| compound | symmetry | system | theory | remark | result |
|---|---|---|---|---|---|
| wurtzite AlN | P6$_3$mc | defect pair of yttrium at the aluminum position and carbon at the nitrogen position, lowest formation energy configuration for each q | HSE06 | a doubtful electronic state; its two charges lie on unlike sites or axes; not checked against measurements | defect level E(+3/0) − E$_v$, hydrostatic strain with ΔV/V₀ = -1.5% 0.639 eV; defect level E(+3/0) − E$_v$, hydrostatic strain with ΔV/V₀ = +1.5% 0.683 eV; thermodynamic transition level ε(+3/0) relative to the valence band maximum under -2% biaxial strain in the (001) plane 0.784 eV; thermodynamic transition level ε(+3/0) relative to the valence band maximum under +2% biaxial strain in the (001) plane 0.550 eV; ε(+3/0) − E$_{VBM}$ for the lowest-energy orientation under [100] uniaxial stress at -1% strain 0.704 eV; ε(+3/0) − E$_{VBM}$ for the lowest-energy orientation under [100] uniaxial stress at +1% strain 0.651 eV |
| gas-phase ligand exchange ScCp2Cl + AlH3 → ScHCpCl + AlH2Cp | - | - | collision-limit rate theory on PW6B95-D3(BJ)//ωB97X-D3(BJ) | not checked against measurements; no saddle was found, and the real rate may be far lower; the pair may be trapped as a complex | log10 rate constant (upper bound, cm3 molecule-1 s-1, 100 °C, high-P limit) -25.9; log10 rate constant (upper bound, cm3 molecule-1 s-1, 200 °C, high-P limit) -21.9; log10 rate constant (upper bound, cm3 molecule-1 s-1, 300 °C, high-P limit) -19.3; log10 rate constant (upper bound, cm3 molecule-1 s-1, 400 °C, high-P limit) -17.5 |
| β-Ga$_2$O$_3$ | - | silver at the gallium position, charge 0, spin 1, on the Ga site with 6 O at a mean 2.00 Å, about Cs symmetry, nucleus: Ag with 6 O at 2.08 to 2.18 Å, part of the defect and with the most spin | PBEsol on HSE06 geometries | - | Voronoi spin population of the atom 0.773 electrons |
| vacuum-separated HfO$_2$ (011) slab containing 8 cation planes and constructed from the non-centrosymmetric orthorhombic structure (space group Pca2_1) | - | polar axis [001], replacements of 3 O by 2 N, 1 per side per 37 Å² cell | HSE06 on r²SCAN+rVV10 geometries | not checked against measurements; the k-mesh can miss a band edge | electron affinity of the P+ face measured from the bulk E$_C$ 0.99 eV; bulk-based EA of the negatively polarized surface 1.74 eV |
| BN | F-43m | Cr on B's site, net spin 3 μB at charge 0 and 4 μB at charge -1 | DD-r²SCAN | such values missed their lab check | FWHM at 0 K of the luminescence from hole capture by a centre of charge -1 0.54 eV |
| Al(C2H5)2Cp adsorbed on Al/Cu-terminated η2-CuAl(001) (axes b < c < a) | - | - | optB88-vdW//rev-vdW-DF2 | the same calculation in rev-vdW-DF2 missed its lab check on binding energies; an adsorbate's ring lies on the surface, and has nearly left its metal | harmonic Gibbs free energy of adsorption at 10 Pa and 200 °C -0.21 eV; harmonic Gibbs free energy of adsorption at 10 Pa and 300 °C 0.12 eV; harmonic Gibbs free energy of adsorption at 10 Pa and 400 °C 0.45 eV |
| diffusion of the interstitial N along the Σ5 (310)[001] symmetric tilt grain boundary in CsCl-type RuAl | - | - | RPBE | not checked against measurements | barrier height for diffusive migration along [001] 0.87 eV; barrier height for diffusive migration along [1$\bar{3}$0] 2.03 eV; lowest activation energy for migration along the boundary minus that in the bulk -0.77 eV; migration barrier in the easiest direction minus the bulk's, plus the segregation energy -1.50 eV |
| HfAl$_2$O$_5$ with an amorphous structure | - | reaction Hf-O + H2 → Hf-H + H-O of one molecule with one Hf-O bond, for a single typical 2 Å bond, target Hf 7-fold coordinated by O, leaving O attached to 1 Al and 2 Hf at 103° and 121° to the bond | transition-state theory on r²SCAN+rVV10 | not checked against measurements; a learned potential made the glass; the search is unsure in glasses with a metal; includes the molecule's move from another atom, where it may react more easily; the attacked bond doesn't fully break; no tunnelling or back reaction | log₁₀ k (k in s⁻¹, from the reactant complex, 400 °C) 2.2; log₁₀ k (k in s⁻¹, from the reactant complex, 900 °C) 6.6 |
| gaseous SnH3(vinyl) | - | name: trihydrido(vinyl)tin | binary-encounter-Bethe (BEB) theory on G0W0 levels//ωB97X-D3(BJ) | not checked against measurements | total cross section for ionization by electron impact at 12 eV 0.412 Å²; total cross section for ionization by electron impact at 15 eV 2.01 Å²; total cross section for ionization by electron impact at 20 eV 4.65 Å²; total cross section for ionization by electron impact at 30 eV 8.13 Å²; total cross section for ionization by electron impact at 50 eV 10.4 Å²; total cross section for ionization by electron impact at 70 eV 10.6 Å² |
| CO-adsorbed fluorinated α-Al$_2$O$_3$(1$\bar{1}$02) slab with 8.2 terminal and 8.2 bridging F per nm² | - | molecular adsorption, coverage 0.82 nm⁻² | ωB97M-V//r²SCAN+rVV10 | not checked against measurements; the surface is metastable, as it has a lower form | E$_{ads}$ (negative for stable adsorption) -0.19 eV |
| elementary step SiH$_2$I$_2$* → SiHI$_2$* + H* on the Ni/Si-terminated NiSi(111) surface precovered by 0.6 iPr-dad nm⁻² | - | 1.54 nm² cell, iPr-dad: 1,4-diisopropyl-1,4-diazabutadiene | rev-vdW-DF2 | this method missed its lab check on clean surfaces' barriers; a lower path, on which other bonds change too, may exist; further bonds break past the saddle | transition-state energy relative to the separately adsorbed products 1.29 eV; E$_{TS}$ − E(gas-phase reactant) -0.77 eV |
| In-Ga-O in the amorphous phase (In:Ga at. ratio 1:1) | - | O atom (bonded to 2 In and 2 Ga at 1.86 to 2.44 Å), defect-free, melt-quenched sample 7 | LAK on r²SCAN geometries | such values missed their lab check; a learned potential made the glass | C_Q(¹⁷O) -2.72 MHz |
| Dy2O3 | Ia-3 | vanadium (V, which isn't a vacancy) on Dy's site, on the 24d site with 6 O neighbours at a mean 2.28 Å | HSE06 | this method missed its lab check on levels | emission FWHM at 300 K for electron capture in charge state +1 0.79 eV |
| Ga-Zn-O in the amorphous phase (Ga:Zn at. ratio 1:5) | - | Zn atom (bonded to 4 O at 1.90 to 2.06 Å), defect-free, melt-quenched sample 7 | r²SCAN with semicore states | such values missed their lab check; a learned potential made the glass | C_Q (e²qQ/h) of ⁶⁷Zn -12.0 MHz |
| m-ZrO$_2$(001) with 7.5 bridging OH nm⁻², after F substitution of 5.6 OH nm⁻² | - | cell area 1.07 nm² | rev-vdW-DF2//r²SCAN+rVV10 | - | change in vacuum level on surface modification, aligned to the potential in the slab interior 0.83 eV |
| antipolar o-Hf$_{0.5}$Zr$_{0.5}$O$_2$ (Pbca) with 12.5% of cation sites occupied by Al and 6.25% by W | - | relaxed lattice parameters and positions (zero stress), one Hf$_{13}$Zr$_{13}$Al$_4$W$_2$O$_{64}$ SQS, no configurational averaging | r2SCAN | not checked against measurements | short lattice constant of the pseudocubic cell 4.978 Å; intermediate pseudocubic lattice parameter 5.037 Å; largest pseudocubic lattice parameter 5.198 Å |